Task: estimate the r2SCAN+U result for CsVS2O8 in No. 147.
Answer: calculated smallest valence-to-conduction band separation at the same k-point 1.78 eV